First-principles data

At the LDA level, Ru3Co2Al5 (R-3m, No. 166) (at 12 GPa) shows a mean atomic volume of 12 Å3/atom.

At the SevenNet-l3i5 (machine-learned potential) level, CuInSn6 (R-3, No. 148) (remark: doubtful: it relaxed to a cell whose proportions differ from the given one's by over 8%) shows a polycrystalline shear modulus in the Voigt-Reuss-Hill approximation of 5.19 GPa, an E_Hill of 14.97 GPa, a c11 of 56.06 GPa, a c12 of 42.21 GPa, a c13 of 36.33 GPa and a c33 of 47.41 GPa.

At the PBEsol+DMFT level, Mn3Fe4Co (P2/m) (at 10 GPa) shows a maximum long-time d-shell magnetic moment in the paramagnetic phase of 1.497 μB and a max. instantaneous d moment of 2.381 μB.

At the r²SCAN level, MgZnSnO4 (Cm, No. 8) shows a ΔHf of -2.1 eV per atom.